DFT results

Q: What does rev-vdW-DF2 give for As(OEt)3 adsorbed on bare Cu(111) (coverage 0.67 per nm², intact) (remark: at best metastable, as a reacted form is lower in r2SCAN+rVV10)?
A: The shortest bond from adsorbate As to surface Cu is 2.39 Å.